Formula & Space group & System & Theory & Remark & Result \\
\hline
bcc gold & - & substitutional Nb (Nb_{Au}), 1 of 32 replaced & HISS & doubtful: a missing or small moment may come from starting with too little spin, or none & density of states within about 0.4 eV of the Fermi level 0.270 states/eV per atom \\
HfTa2MoC4 & C2/m & (010) face, 6.3 Å thick layer & PET-OMAD-S (machine-learned potential) & - & surface energy 3.21 J/m2 \\
La6PtMg2 & P-62m & - & PET-OMat-S (machine-learned potential) & - & volume 32.4 Å³/atom \\
La4CoTe2 & I4/mmm & (100) face, 4.8 Å thick layer & DFT-PBEsol & - & density of states within about 0.2 eV of the Fermi level 1.334 states/eV per atom \\
Ta4Cr3C7 & R3 & V substituting for Ta (site 1 of 2), 1 in 8 & DFT (r2SCAN) & - & density of states within about 0.4 eV of the Fermi level 0.316 states/eV per atom; spin polarisation near the Fermi level 12.87 %; net spin moment of the cell 13.75 μB; largest spin moment on one atom 2.322 μB \\
Nb2WTiO8 & Cmmm & (100) face, 10.2 Å thick layer & DFT (r2SCAN) & - & work function 3.97 eV \\
KSrSb & P63/mmc & - & DFT (r2SCAN) & - & lattice constant a 5.831 Å; lattice constant c 7.192 Å \\
CuInSeS & Cc & - & r2SCAN+D3(BJ) & doubtful: the gap is so narrow that the bands may be inverted & mean electron effective mass 0.06 m_e \\